We ran r²SCAN on TaV2C in Cmcm and found that its magnetic moment per atom is 0.0 μ_B/atom.
We ran r²SCAN+rVV10 with HSE06 band edges on the Ag3PS4(100) (Pmn21)/BaSnO3(100) (Pm-3m) heterojunction and found that its valence band step from BaSnO3 to Ag3PS4 is 0.974 eV and its conduction band step from BaSnO3 to Ag3PS4 is 0.686 eV.
We ran r²SCAN+rVV10 with HSE06 band edges on the InAs(110) (F-43m)/Ta3N5(001) (Cmcm) heterojunction and found that its valence band step from Ta3N5 to InAs is 0.862 eV and its conduction band step from Ta3N5 to InAs is -1.08 eV.
When a TiAl/CdZnTe2(001) Schottky contact is calculated with r²SCAN with HSE06 band edges (remark: this method failed a lab check: a barrier's change between two contacts on one III–V crystal; this method failed a lab check: a barrier's change between two nitrides or other such compounds on Si or Ge), the electron barrier height is 0.760 eV and the hole barrier height is 0.717 eV.
We ran r²SCAN+rVV10 on Co2Si(001) (Pnma)/MgNb2O6(010) (Pbcn) and found that its minimum interfacial distance is 1.73 Å and its interface dipole is 0.209 eV.
When a Nb2AlC(0001) (P63/mmc) contact on SrBi2Ta2O9(110) (Cmc21) is calculated with r²SCAN+rVV10 with HSE06 band edges (remark: this method failed a lab check: a barrier's change between two metals on one substrate), the electron barrier height is 0.356 eV and the hole barrier height is 3.38 eV.
We ran HSE06 + spin-orbit coupling on the ZnxMg1−xS (x = 0.25)–MgS heterointerface, pseudomorphic on MgS(001) and found that its conduction band step from Zn0.25Mg0.75S to MgS is 0.162 eV, its valence band step from MgS to Zn0.25Mg0.75S is 0.316 eV, its computed bandgap of Zn0.25Mg0.75S is 4.06 eV and its computed bandgap of MgS is 4.54 eV.
We ran r²SCAN+rVV10 on P63/mmc Mg(10-10) on I4/mmm TaNi2(001) and found that its interfacial work of separation is 3.19 J/m^2, its minimum interfacial distance is 2.61 Å and its Φ(Mg) − Φ(TaNi2) is -1.64 eV.
We ran r²SCAN+rVV10 on LiBr(100) (Fm-3m)/CuInS2(110) (I-42d), fit 2 and found that its interfacial work of separation is 0.397 J/m^2, its minimum interfacial distance is 2.48 Å and its interface dipole is -0.458 eV.
We ran r²SCAN+rVV10 with HSE06 band edges on Al(111) on YF3(001) (β-YF3 structure) and found that its electron barrier height is 3.35 eV.
When Fm-3m ZrO2(110) on F-43m CuBr(110) is calculated with r²SCAN+rVV10, the interfacial work of separation is 0.566 J/m^2, the minimum interfacial distance is 1.86 Å and the interface dipole is -1.42 eV.
When 1L-MoS2/1L-ZrS2 is calculated with r²SCAN+rVV10, the interlayer adhesion energy is 15.6 meV Å⁻², the interfacial distance is 3.32 Å and the interface dipole is -0.0259 eV.
We ran r²SCAN+rVV10 on NiSb(0001) (P63/mmc)/BaO2(110) (I4/mmm), fit 3 and found that its minimum interfacial distance is 1.75 Å and its interface dipole is 3.14 eV.
We ran r²SCAN+rVV10 on InP(110) (F-43m)/KErTe2(10-11) (R-3m) and found that its interfacial work of separation is 0.362 J/m^2, its minimum interfacial distance is 2.81 Å and its interface dipole is 1.11 eV.
We ran r²SCAN+rVV10 with HSE06 band edges on the MoSi2(110)–1L-SnS interface (remark: this method failed a lab check: a barrier's change between two contacts, against spectra) and found that its electron barrier height is 0.675 eV and its hole barrier height is 1.46 eV.
We ran r²SCAN+rVV10 on NbN(100) (Fm-3m)/InGaZnO4(11-20) (R3m) (remark: this method failed a lab check: work of separation) and found that its interfacial work of separation is 2.07 J/m^2.
We ran r²SCAN+rVV10 on 1L-PtSeTe/1L-PtSe2 and found that its interlayer adhesion energy is 15.1 meV Å⁻², its interfacial distance is 3.58 Å and its interface dipole is -0.198 eV.
When Pb(001)/CaWO4(001) (scheelite structure) is calculated with r²SCAN+rVV10 with HSE06 band edges, the electron barrier height is 0.957 eV.
We ran r²SCAN+rVV10 on LaS(100) (Fm-3m)/PtGe2(010) (Pnnm) and found that its interfacial work of separation is 1.82 J/m^2, its minimum interfacial distance is 3.09 Å and its Φ(LaS) − Φ(PtGe2) is -2.77 eV.
When the BaSrTi2O6(100) (I4mm) [perovskite (110)]/Ca3PN(110) (Pm-3m) heterojunction is calculated with r²SCAN+rVV10 with HSE06 band edges, the valence band step from Ca3PN to BaSrTi2O6 is -3.45 eV and the conduction band step from Ca3PN to BaSrTi2O6 is -1.76 eV.
We ran r²SCAN+rVV10 on 1L-WSi2N4/1L-SnS and found that its interlayer adhesion energy is 17.8 meV Å⁻², its interfacial distance is 3.44 Å and its interface dipole is -0.224 eV.
We ran r²SCAN+rVV10 on IrO2(100) (P42/mnm)/LaAlO3(10-14) (R-3c) (remark: this method failed a lab check: work of separation) and found that its interfacial work of separation is 3.08 J/m^2.
When LaZn(100) (Pm-3m)/CdSnP2(100) (I-42d) is calculated with r²SCAN+rVV10, the minimum interfacial distance is 2.40 Å and the interface dipole is -1.61 eV.
When Ta(100) (Im-3m)/WC(10-10) (P-6m2) is calculated with r²SCAN+rVV10, the interfacial work of separation is 5.44 J/m^2, the minimum interfacial distance is 2.07 Å and the Φ(Ta) − Φ(WC) is -1.28 eV.